| crystal | space group | system | theory | remark | surface energy [J m⁻²] |
|---|---|---|---|---|---|
| Co₃Fe₃Si₂ | R3m | (011̄5) surface | r2SCAN | - | 2.58 |
| Mn₃Mo₃B₈ | Pmm2 | (110) surface | r2SCAN | - | 2.12 |
| Al₈IrY₂ | P4/mmm | (112) surface | r2SCAN | - | 1.45 |
| β-ditantalum nitride | - | (202̄1) surface | r2SCAN+rVV10 | - | 3.29 |
| Al₃Ni₂Gd | P6/mmm | (112̄1) surface | r2SCAN | - | 1.83 |
| Fe5Pt4 | I4/mmm | (110) surface | r2SCAN | - | 1.84 |
| Ni₇Ge₄ | Cmcm | (150) surface, non-spin-polarized | r2SCAN | - | 1.46 |
| Cu₁₀Hf₇ | Cmce | (010) surface | r2SCAN | - | 2.07 |
| LiAg7Cr8Hf8S32 | Fmm2 | (001) surface | r2SCAN | - | 0.65 |
| hexagonal Laves phase Ru₂Y | - | (101̄1) surface | r2SCAN+rVV10 | - | 2.34 |
| GaHf₄N₂ | P6₃/mmc | (0001) surface | r2SCAN | - | 2.40 |
| B2 ruthenium aluminide | - | (210) surface | r2SCAN | - | 2.69 |
| antifluorite rubidium selenide | Fm3̄m | (211) surface | r2SCAN | - | 0.29 |
| Mo₂TmNaO₈ | P4/nnc | (201) surface | r2SCAN | - | 0.46 |
| CuPt₂Ca₃ | Pnma | (102) surface | r2SCAN | - | 0.81 |
| Li2Cd2O3 | C2/m | (101) surface | r2SCAN | - | 0.59 |
| Co₁₀Ba₃O₁₇ | R3̄m | (0001) surface | r2SCAN | - | 0.83 |
| InAl4Sb5 | I-4 | (100) surface | r2SCAN | - | 0.71 |
| Pd₄Se | P4̄2₁c | (201) surface | r2SCAN+rVV10 | - | 1.51 |
| MoNbB | Cmcm | (041) surface | r2SCAN | - | 3.30 |
| ScCu₃Se₃ | R3̄ | (101̄1) surface | r2SCAN | - | 0.42 |
| Zn3O(SO4)2 | P21/m | (010) surface | r2SCAN | - | 0.58 |
| Ga₂CuLiS₄ | I4̄ | (101) surface | r2SCAN+rVV10 | - | 0.71 |
| Zr₂YN₃ | I4/mmm | (110) surface | r2SCAN | - | 1.34 |
| Al₂GaAg₈ | P2₁/m | (001) surface | r2SCAN | - | 0.96 |
| Rh₃Mn | Pm3̄m | (100) surface | r2SCAN+rVV10 | - | 2.80 |
| Al₂Mg₂O₅ | Ima2 | (501) surface | r2SCAN | perhaps lowered by a distortion | 1.48 |
| NdPd2Si | Pnma | (110) surface | r2SCAN | - | 1.27 |
| Co₂FeB | Pnma | (110) surface | r2SCAN | - | 2.51 |
| Ti₂Ga₂O₇ | P2/m | (101̄) surface | r2SCAN | - | 0.79 |
| Ga₂MnF₆ | C2/c | (010) surface | r2SCAN | - | 0.39 |
| Ga₂Sr₃O₆ | P1 | (110) surface | r2SCAN+rVV10 | - | 1.23 |